[HSE06 at r2SCAN's lattice] alpha-Al2O3 in R-3c, C on Al's site next to Ca on Al's site, charge -2, C1 symmetry, local vibrational mode: the highest of 2, mainly a stretch of O-C (remark: its lab check passed, but had no case like this): harmonic vibrational frequency = 1332 cm-1